First-principles data

* cubic In2O3, In-site Hg, on the In site with 6 O neighbours at a mean 2.19 Å, net spin 1 μB at charge 0 and 0 μB at charge -1: DFT-r2SCAN (remark: the host also self-traps holes; such barriers missed their lab check, and real ones can be far lower) non-radiative hole-capture barrier by Marcus theory, starting from charge state -1 0.06 eV
* Zn4SeS3 [P-43m], Zn-site Ca, an ordered alloy: r2SCAN with HSE06 band edges single stable charge state of the dopant 0.00 e
* Ni [Fm-3m], A step (close-packed, with a square microfacet) on the (111) surface, unreconstructed, one layer high, from the vicinal (112) surface with terraces 5.7 Å wide: r2SCAN+rVV10 on rescaled PBEsol geometries (remark: such dipoles came out smaller than the few measured ones) step-edge dipole p_step per unit cell along the step (positive if the work function drops) 0.114 D
* S solute at the coincidence interface between Ru(0001) and Ti(0001), most stable site, one solute atom per 1.01 nm², matched at 16:13 surface cells, rotated by 13.9°, Ti strained by 2.2% and 2.2%: DFT-r2SCAN (remark: an idealized interface, with no sites tried inside the Ti) closest S-Ti separation at the solute atom 2.26 Å, closest S-Ru separation at the solute atom 2.36 Å, Hirshfeld spin moment of the S solute 0.00 μ_B, Voronoi volume of the S solute 12.0 Å^3
* interstitial H near the interface of orthorhombic HfO2(100) on amorphous SiO2, 4.0 Å into the orthorhombic HfO2 from interface 2, bonded to 1 O at charge +1, bonded to 3 Hf at charge -1, Fermi level at the VBM of orthorhombic HfO2, against H2 molecules: DFT-r2SCAN (remark: one site in one model; not checked against measurements) E_f (q = +1) -1.89 eV, E_f (q = -1) 4.44 eV
* NH3-aided breaking of the Ge-H bond of GeH3-H by H2O under aqueous conditions, 3 further explicit waters, etchant at 1 mol/L, direct path with no adduct: LC-ωPBE-D3(BJ)/SMD//B3LYP-D4 (remark: this method missed its lab check) relative Gibbs energy of the pre-reactive complex (25 °C, separated reactants as zero) 27.1 kJ mol⁻¹, free energy barrier measured from the isolated reactants at 25 °C for forming Ge–O and breaking Ge–H with H transfer 150.5 kJ mol⁻¹, ΔG_PC relative to isolated reactants (T = 25 °C) 25.5 kJ mol⁻¹
* MoC [P-6m2], W interstitial: PBEsol on r2SCAN geometries (remark: not checked against measurements; it pushes an atom of Mo off its site) solution energy of W relative to bulk W 8.81 eV
* glassy GeO2, one H2O molecule, at one cell's bottleneck, centred 2.72 Å from the nearest atom of the undisturbed glass, closest contact H to O 1.99 Å, at the transition state: r2SCAN+rVV10 (remark: a learned potential made the glass; what the saddle joins is unconfirmed; one of the path's saddles is unconfirmed, so the barrier may be too low; a lower path may be missing) highest harmonic normal-mode frequency of the gas species with the glass network fixed 3860 cm-1, 2nd highest harmonic frequency from the guest-only partial Hessian 3730 cm-1, 3rd largest harmonic wavenumber of the guest species with the host immobilized 1620 cm-1, 4th highest guest harmonic frequency in the frozen-host approximation 410 cm-1, 5th highest guest harmonic frequency in the frozen-host approximation 260 cm-1, 6th highest guest harmonic frequency in the frozen-host approximation 190 cm-1